Calculated properties

crystal	symmetry	functional	atomic volume [A^3/atom]
PtTiF6	C2/m	r2SCAN+rVV10	13.3